PBEsol run on LaNiAu2 (001) in Cmcm, d_slab = 7.5 Å finished: E_surf = 1.38 J m-2
r2SCAN+D3(BJ) run on SiS in Cmc21, sheet, 1 layer finished: EA = 4.66 eV
r2SCAN run on Ti4InSiC2 in P-6m2 finished: unit-cell edge length a = 3.095 Å, lattice parameter c = 13.44 Å
PBEsol run on Ti2CrCN2 in Immm finished: enthalpy of formation = -1.17 eV/atom
r2SCAN run on Mg2Zn5O7 in R-3m, Al-on-Zn substitution (site 2 of 3), x_Al = 20% (remark: doubtful) finished: total spin moment per cell = 0.100 Bohr magnetons, largest atomic spin magnetic moment = 0.031 Bohr magnetons
r2SCAN run on In4GaAl2N7 in Cm, Hg substituting for In (site 1 of 4), 1 in 8 finished: substitutional energy = 3.63 eV
PBEsol run on Sn2Ge6S4TeSe3 in Cm finished: mean atomic volume = 22.1 Å³ per atom
HSE06 run on Ba3Hf2O7 in I4/mmm, Sr-on-Ba substitution (9-fold site), site fraction 1/6 finished: computed maximum bandgap in the neighbourhood of the Fermi energy = 5.150 eV, computed electronic gap between occupied and empty levels = 5.150 eV
AM05 run on MoCoNi2Si5 in I-4m2, neutral Mo-on-Co antisite, 45-atom cell finished: N(E) within ~0.4 eV of EF = 0.416 states/eV per atom
RS-DDH run on MgInAlTe4 in I-4, Hf-on-In substitution, site fraction 1/5 finished: computed maximum bandgap in the neighbourhood of the Fermi energy = 1.498 eV, computed electronic gap between occupied and empty levels = 0.769 eV, total spin moment per cell = 1 Bohr magnetons, largest atomic spin magnetic moment = 0.595 Bohr magnetons
HSE12s run on Ta5Ga3 (100) in I4/mcm, d_slab = 10.2 Å (remark: doubtful: it includes the strain energy of another functional's geometry) finished: E_surf = 2.89 J m-2
HSE06 run on BaSrIrGa (11-20) in R3m, d_slab = 8.7 Å finished: computed bandgap energy = 0.00 eV
r2SCAN run on InAl3As3Sb in Pm finished: unit-cell edge length a = 5.899 Å, unit-cell parameter b = 4.173 Å, lattice parameter c = 8.343 Å
rev-vdW-DF2 run on YPd5Al2 in I4/mmm, (100) surface, 10.2 Å film finished: N(E) within ~0.2 eV of EF = 0.422 states/eV per atom
PBEsol run on Y3Cu9Al2 in C2/m, neutral Al on the Cu site (10-fold site), 28-atom supercell finished: N(E) within ~0.4 eV of EF = 0.508 states/eV per atom
r2SCAN+D4+SOC run on SrZn11 in I41/amd finished: N(E) within ~0.4 eV of EF = 0.181 states/eV per atom
HSE06+D3 run on ZrSHCl in R3m, isolated sheet, thickness 1 layer finished: computed bandgap energy = 3.13 eV
BLYP run on KRhF6 (11-20) in R-3m, d_slab = 7.5 Å (remark: doubtful: it includes the strain energy of another functional's geometry) finished: E_surf = 0.09 J m-2
r2SCAN run on MgCd2ZnTe4 in R3m, Sb substituting for Te (next to 1 Cd and 3 Zn), 1 in 16 finished: substitutional energy = 1.71 eV
PBEsol run on Ga6NP3As2 in P1, neutral As vacancy (site 1 of 2), 24-atom cell, from the pure elements finished: energy of formation = 2.01 eV
PBEsol run on PdGaF6 in P-1 finished: N(E) within ~0.4 eV of EF = 0.399 states/eV per atom
LDA run on BaIr2As2 (100) in I4/mmm, d_slab = 8.1 Å finished: work function = 3.82 eV
r2SCAN run on Mg6AgAl (100) in I4/mmm, d_slab = 6.7 Å finished: mean nearest-neighbour (NN) spacing = 2.864 Å, film thickness measured between the outermost atomic centers = 4.935 Å, minimum distance between any two atoms = 2.735 Å
r2SCAN+SOC run on PtPd6Au2 (100) in C2/m, d_slab = 8.3 Å finished: E_surf = 1.66 J m-2
PBEsol run on MgLa2MnO6 in R-3 finished: net spin moment = 0.30 μB per atom
mBEEF run on CaPdZnGa in R3m, (11-20) surface, 4.3 Å film (remark: doubtful: it includes the strain energy of another functional's geometry) finished: E_surf = 0.94 J m-2
mTASK run on cubic strontium titanium trioxide, Si-on-Ti substitution, site fraction 1/8 finished: computed maximum bandgap in the neighbourhood of the Fermi energy = 2.831 eV, computed electronic gap between occupied and empty levels = 2.831 eV [experimental value: undoped SrTiO3 (Pm-3m): band gap 3.2 eV (298 K)]
HSE06 run on CsAlTe2 in C2/c, Se-on-Te substitution, site fraction 1/24 finished: computed maximum bandgap in the neighbourhood of the Fermi energy = 2.857 eV, computed electronic gap between occupied and empty levels = 2.857 eV
HSE06 run on Zr4Zn2In5 in P2/m finished: bulk modulus = 97 GPa
HSE06 run on NbW2Ge2Si4 (110) in I4mm, d_slab = 9.2 Å finished: N(E) within ~0.2 eV of EF = 0.415 states/eV per atom
PBEsol run on ErH3O3 in P63/m, (0001) surface, 7.0 Å film (remark: not the ground state) finished: largest atomic spin magnetic moment = 2.893 Bohr magnetons
HSE06 run on LaFe2C2 in Fddd (remark: doubtful: it includes the strain energy of another functional's geometry) finished: enthalpy of formation = 0.38 eV/atom